clean m-HfO<sub>2</sub>(-111), reaction InMe3 → InMe2* + Me* (dissociative adsorption), 1.31 nm² surface cell
functional: r2SCAN+rVV10
remark: charges from the smooth valence density
Σq_Bader over the gas-derived atoms, products adsorbed: 0.13 e

hydroxylated α-Al<sub>2</sub>O<sub>3</sub>(0001), with 15.3 bridging OH per nm², reaction O-H* + Ta(OEt)5 → O-Ta(OEt)4* + EtOH (first ligand exchange), 1.37 nm² surface cell
functional: rev-vdW-DF2//r2SCAN+rVV10
remark: r2SCAN+rVV10 missed its lab check on barriers; crowded by its periodic images
activation energy E<sub>a</sub> measured from the adsorbed state: 0.48 eV
E<sub>TS</sub> relative to the separated reactants: -1.42 eV
transition-state energy relative to the adsorbed products: 0.52 eV

amorphous SiO<sub>2</sub> with a surface OH density of 4.1 nm⁻², band of the antisymmetric C-H stretch of CH2 bonded to C and N (the higher in wavenumber of 2 such; one mode per cell) at the reacting site before the step O-H* + (O)2Hf(NEtMe)2* → (O)3Hf(NEtMe)* + HNEtMe (earlier: Hf(NEtMe)4 binds at O-H and loses NEtMe as HNEtMe, then the grafted group loses NEtMe as HNEtMe to another O-H), 1.5 nm² supercell
functional: PBEsol
remark: such values missed their lab check in r2SCAN+rVV10; one small patch, and a learned potential made the glass
harmonic frequency ω: 2966 cm⁻¹

gas-phase dissociation NbF5(OMe2)⁻ → NbF4(OMe2)⁻ (as loosely held pieces) + F
functional: ωB97M-V//ωB97X-D3(BJ)
remark: not checked against measurements
dissociation energy D_0: 5.85 eV

rhombohedral perovskite AlLaO<sub>3</sub>, F<sub>O</sub>-Va<sub>La</sub>, q = -2
functional: r2SCAN
mean Bader charge on 2 Al atoms at 2.4 Å from the defect centre: 2.52 e
mean Bader charge on 4 O atoms at 2.5 Å from the defect centre: -1.55 e
mean Bader charge on 2 O atoms at 3.0 Å from the defect centre: -1.55 e
mean Bader charge on 2 La atoms at 3.0 Å from the defect centre: 2.16 e
mean Bader charge on 8 O atoms at 3.5 Å from the defect centre: -1.56 e

nonpolar orthorhombic Pbcn polymorph of HfO<sub>2</sub> at cation fractions of 3.12% Ba and 6.25% Nb, fully relaxed Hf<sub>29</sub>Nb<sub>2</sub>BaO<sub>64</sub> supercell, one special quasi-random structure
functional: PBEsol
remark: not checked against measurements
energy above the polar orthorhombic phase (Pca2_1): 42.1 meV per formula unit

gaseous MoCl(NCMe)2, name: bis(acetonitrile)chloromolybdenum
functional: binary-encounter-Bethe (BEB) theory on G0W0 levels//ωB97X-D3(BJ)
remark: not checked against measurements
⟨σ<sub>ion</sub> v⟩ for Maxwellian electrons at kT_e = 2 eV: 7.7e-16 m³/s
⟨σ<sub>ion</sub> v⟩ for Maxwellian electrons at kT_e = 3 eV: 5.4e-15 m³/s
⟨σ<sub>ion</sub> v⟩ for Maxwellian electrons at kT_e = 5 eV: 3.2e-14 m³/s
⟨σ<sub>ion</sub> v⟩ for Maxwellian electrons at kT_e = 10 eV: 1.6e-13 m³/s

diamond cubic Si (space group Fd-3m), Au on Si's site next to interstitial Mn, charge -1, spin 5/2, about C3v symmetry, nucleus: Si with 4 Si at 2.36 Å, 4.51 Å from the atom with the most spin, mean of 3 alike
functional: PBEsol on HSE06 geometries
remark: not a gapped ground state in this method; sensitive to the k-mesh
∫(ρ↑ − ρ↓) dV over the atom's Voronoi cell: 0.010 electrons

reaction AlH(N(CH3)2)2* → AlH(N(CH3)2)* + N(CH3)2* on Al-terminated NiAl(100)
functional: harmonic transition-state theory on optB88-vdW//rev-vdW-DF2
remark: the same calculation in rev-vdW-DF2 missed its lab check on barriers
log10(k<sub>1</sub>/s⁻¹), forward step, T = 200 °C: 4.9
log10(k<sub>1</sub>/s⁻¹), forward step, T = 300 °C: 6.4
log10(k<sub>1</sub>/s⁻¹), forward step, T = 400 °C: 7.5
log10 of the reverse reaction rate per site in s⁻¹ at unit coverages and 300 °C: 7.4
log10 of the reactive sticking coefficient at 300 °C: 0.0

(NH<sub>2</sub> + H)/AlN(10-10) at full coverage (one NH<sub>2</sub> atop each surface Al, one H atop each surface N), loss peak (mostly the scissor of NH2 bonded to Al) in the infrared difference spectrum (after less before, reacting groups only, field normal to the surface, 20 cm-1 line width) of the step N-H* + N-Hf(NH2)3* → (N)2Hf(NH2)2* + NH3 (earlier: HfCl4 binds at N-H and loses Cl as HCl, then NH3 replaces the grafted group's Cl with NH2, releasing HCl (three times)), 0.9 nm² supercell
functional: r2SCAN+rVV10
remark: not checked against measurements; the product may have lower forms
per-cell reduction in infrared intensity I<sub>IR</sub>, from peak height as a single-line equivalent: 21 km/mol

the reaction H2O2* → 2 OH* on Ir(111) precovered with 2.9 CH2CHCH2 per nm², 1.03 nm² cell
functional: optB88-vdW//rev-vdW-DF2
remark: the same calculation in rev-vdW-DF2 missed its lab check on clean surfaces' barriers; any barrier to entering the layer is left out
E<sub>a</sub>,app (from the gas-phase reactant): -0.52 eV

polar orthorhombic HfO<sub>2</sub> whose cation sites are 12.5% La and 6.25% Si, with 3.12% of the O sites vacant to compensate, σ = 0, Hf<sub>26</sub>La<sub>4</sub>Si<sub>2</sub>O<sub>62</sub> SQS (one configuration), monodomain, direction 1 = longest axis, direction 3 = +P defined from the fluorite structure
functional: PBEsol
remark: not checked against measurements
e33 piezoelectric coefficient: -0.53 C/m²
e31 piezoelectric coefficient: -0.36 C/m²
e32 piezoelectric coefficient: -0.41 C/m²
e15 piezoelectric coefficient: 0.51 C/m²
e24 piezoelectric coefficient: 1.35 C/m²

InGaZnO<sub>4</sub> in the amorphous state, reaction Zn-O + HBr → Zn-Br + H-O of one molecule with one Zn-O bond, representative 1.97 Å Zn–O bond, attacked Zn with 4 O neighbours, leaving O with 1 Zn, 1 Ga, 2 In at 104°, 106°, 112° to the bond
functional: r2SCAN+rVV10
remark: a learned potential made the glass
computed zone-center band gap of the bare supercell before adding the molecule: 1.43 eV

a shorted capacitor of wurtzite Al0.75Y0.25N (0001) between Ta-ended TaC(111) electrodes, 8 cation planes thick, ordered alloy with zigzag chains of the rarer cation, rock-salt TaC strained to fit the film, abrupt single-domain model
functional: RPBE on r2SCAN+rVV10 geometries
remark: the same calculation in HSE06 missed its lab check; the electrode is strained by up to 6.2%
n-type SBH (polarization away from the interface): 0.70 eV
electron SBH at the interface on the head side of the polarization vector: 0.97 eV
hole barrier height for polarization directed away from the interface: 2.16 eV
Schottky barrier for holes Φ<sub>Bp</sub> (P toward the contact): 1.89 eV

orthorhombic-phase (100) Hf<sub>0.5</sub>Zr<sub>0.5</sub>O<sub>2</sub> on top of a-SiO<sub>2</sub>, Zr atom (bonded to 6 O at 1.99 to 2.79 Å and 1 Cl at 2.50 Å; bonded to the added Cl; 1.5 Å into the orthorhombic Hf0.5Zr0.5O2 from the interface) at an O vacancy with added Cl (charge +1; 0.1 Å into the amorphous SiO2 from the interface) in a stack
functional: r2SCAN ΔSCF on HSE06 geometries
remark: atoms' shifts narrowly missed their lab check; one small model of the interface; the alloy is an ordered stand-in
Zr 3d CLS vs. the same atom with the defect absent: 0.06 eV

a-InGaZnO (In:Ga:Zn = 2:1:3), Ga atom (bonded to 5 O at 1.89 to 2.07 Å), pristine, quenched model 5
functional: HSE06 on r2SCAN geometries
remark: such values missed their lab check; a learned potential made the glass
⁷¹Ga QCC (C_Q): 10.4 MHz

reaction Al(N(CH3)2)2(CH3)* → Al(N(CH3)2)(CH3)* + N(CH3)2* on Al-terminated D023-ZrAl3(110)
functional: rev-vdW-DF2
remark: this method missed its lab check
activation energy from the adsorbed reactant: 0.60 eV
E<sub>a</sub>,app (from the gas-phase reactant): -2.21 eV

gaseous Ru(PhEt)(chd), name: (1,3-cyclohexadiene)(ethylbenzene)ruthenium
functional: binary-encounter-Bethe (BEB) theory on G0W0 levels//ωB97X-D3(BJ)
remark: not checked against measurements
⟨σ<sub>ion</sub> v⟩ for Maxwellian electrons at kT_e = 2 eV: 3.1e-15 m³/s
⟨σ<sub>ion</sub> v⟩ for Maxwellian electrons at kT_e = 3 eV: 1.7e-14 m³/s
⟨σ<sub>ion</sub> v⟩ for Maxwellian electrons at kT_e = 5 eV: 8.2e-14 m³/s
⟨σ<sub>ion</sub> v⟩ for Maxwellian electrons at kT_e = 10 eV: 3.6e-13 m³/s

a-InGaZnO (In:Ga:Zn = 4:1:1), O atom (bonded to 3 In at 2.23 Å), pristine, quenched model 7
functional: r2SCAN
remark: such values missed their lab check; a learned potential made the glass
¹⁷O quadrupolar coupling constant C_Q: 3.34 MHz
η (EFG): 0.86

IrF<sub>6</sub>* → IrF<sub>5</sub>* + F* on Si-terminated IrSi(011) (b < a < c) with 7.6 Cl nm⁻² preadsorbed, 1.57 nm² surface supercell
functional: harmonic transition-state theory on r2SCAN+rVV10//rev-vdW-DF2
remark: the same calculation in rev-vdW-DF2 missed its lab check on clean surfaces' barriers; the barrier may be too high, as the path starts above the reactants' lowest state; the layer rearranges into a higher form than its reference, and a lower one may exist; any barrier to entering the layer is left out; the saddle is mainly another motion than the bond's breaking; may be too fast, as any rise to the separated fragments isn't counted
log10 of the unblocked reaction probability per gas-surface encounter at 300 °C (no blocking by the layer): 0.0

the reaction Al(hfac)I2* → AlI2* + hfac* on Al/Cu-terminated θ-CuAl2(101), hfac: hexafluoroacetylacetonate
functional: optB88-vdW//rev-vdW-DF2
remark: the same calculation in rev-vdW-DF2 missed its lab check; DFT didn't follow the whole path
activation energy from the adsorbed reactant: 0.64 eV
E<sub>a</sub>,app (from the gas-phase reactant): -1.42 eV

reaction CH<sub>3</sub>CH<sub>2</sub>OH* → CH<sub>2</sub>CH<sub>2</sub>OH* + H* on Rh(111) precovered with 1.3 hfac per nm², 1.57 nm² cell, hfac: hexafluoroacetylacetonate
functional: rev-vdW-DF2
stretched C-H bond length in the TS geometry (bond breaking): 1.55 Å
abs(ν<sub>imag</sub>) at the TS, rigid slab: 874 cm⁻¹
Bader charge on the adsorbate in the transition state (net): 0.12 e
ΔZPE‡ (forward): -0.16 eV

As at the Σ5 (210)[001] symmetric tilt grain boundary in bcc Mo, one solute atom per 0.89 nm²
functional: PBEsol
remark: only its sign in r2SCAN was checked against measurements
Rice-Wang ΔW<sub>sep</sub> per solute, no solute migration to a better surface site after cleavage (< 0 embrittling): -1.57 eV

a Si dangling bond (backed by three O) with added F near the interface of nitrided SiO2 on Si(110), 6.1 Å into the amorphous SiO2 from interface 1
functional: r2SCAN
remark: one site in one model; the site was built around H, so may be tight; a lower structure may be missing; not checked against measurements
E<sub>bind</sub> of F (isolated-atom reference, positive = stable against loss of the atom), same charge 0 with and without the atom: 7.04 eV
energy required to remove F as a free atom with E<sub>F</sub> at the top of the Si valence band: 6.96 eV
energy required to remove F as a free atom with E<sub>F</sub> at the center of the Si bandgap: 7.04 eV
E<sub>bind</sub> (isolated F atom reference, E<sub>F</sub> = E<sub>CBM</sub>(Si), > 0 if bound): 7.04 eV

Al(CH<sub>3</sub>)<sub>3</sub>* → Al(CH<sub>3</sub>)<sub>2</sub>* + CH<sub>3</sub>* on CH<sub>3</sub>-precovered (6.6 nm⁻²) Al/Co-terminated CoAl(110), 0.91 nm² surface supercell
functional: harmonic transition-state theory on rev-vdW-DF2
remark: this method missed its lab check on clean surfaces' barriers; the layer rearranges into a higher form than its reference, and a lower one may exist; an adsorbed state may be short-lived; only an estimate, as no saddle converged; DFT didn't follow the whole path
log10 of the reverse reaction rate per site in s⁻¹ at unit coverages and 300 °C: -2.9

reaction Al(Me-amd)I2* → Al(Me-amd)I* + I* on Al/Cu-terminated η2-CuAl(001) (axes b < c < a), Me-amd: N,N'-dimethylacetamidinate
functional: harmonic transition-state theory on RPBE//rev-vdW-DF2
log10(k<sub>1</sub>/s⁻¹), forward step, T = 200 °C: 11.5
log10(k<sub>1</sub>/s⁻¹), forward step, T = 300 °C: 11.6
log10(k<sub>1</sub>/s⁻¹), forward step, T = 400 °C: 11.7
log10 of the reverse reaction rate per site in s⁻¹ at unit coverages and 300 °C: 7.6
log10 of the reactive sticking coefficient at 300 °C: -4.6

second intermediate in the aqueous cleavage of the Zr-O bond of ZrF3-OSi(OH)3 (a cluster model of a silicate of Zr) by HF2⁻, 3 further explicit waters, etchant at 1 mol/L, a path on which the metal first binds the new group; at this point: with the bond whole and a new group other than water on the metal
functional: ωB97M-V/SMD//B3LYP-D4
Wiberg index of the scissile Zr–O bond to the leaving group: 0.65
partial charge on the central Zr from IAO population analysis: 1.84 e
partial charge on the leaving oxygen from intrinsic atomic orbital analysis: -0.99 e

amorphous In-Ga-Zn oxide (In:Ga:Zn = 3:1:1), In atom (bonded to 6 O at 2.09 to 2.40 Å), defect-free, quenched sample 6
functional: HSE06 on r2SCAN geometries
remark: such values missed their lab check, which had only other elements; a learned potential made the glass
indium-115 quadrupolar coupling C_Q: -173 MHz

NZr (space group No. 225), (111)[-1-12] shear loading, all other σ<sub>ij</sub> = 0
functional: r2SCAN
length of the most stretched Zr–N bond at 17.5% shear strain: 2.475 Å

an extra Na atom in amorphous Ir45Ta55, relaxed from the largest voids, mean over sites
functional: r2SCAN
remark: a learned potential made the glass
Bader charge of Na at the transition state of the easiest hop: 0.72 e
Bader volume of Na at the saddle point of the lowest-barrier hop: 6.9 Å3
local magnetic moment of Na at the transition state of the lowest-barrier jump: 0 Bohr magnetons
nearest-neighbor distance of Na at the saddle point of the lowest-barrier hop: 2.59 Å

additional beryllium atom in the amorphous W<sub>36</sub>Si<sub>14</sub>N<sub>50</sub> matrix, largest interstitial voids as initial sites, relaxed, arithmetic mean over sites
functional: r2SCAN
remark: a learned potential made the glass
local magnetic moment of Be at the transition state of the lowest-barrier jump: 0 Bohr magnetons
nearest-neighbor distance of Be at the saddle point of the lowest-barrier hop: 1.60 Å

amorphous Ga-Zn-O with Ga:Zn = 1:2, O atom (bonded to 1 Ga and 2 Zn; 3.56 Å from the defect) at interstitial H (charge -1; as H on metal; nearest metals Zn at 1.7 Å, Ga at 1.7 Å, Ga at 2.7 Å, Zn at 2.8 Å and Zn at 3.1 Å)
functional: LAK on r2SCAN geometries
remark: such values missed their lab check; a learned potential made the glass; usually not the lowest form at this charge
¹⁷O quadrupolar coupling constant C_Q: 4.78 MHz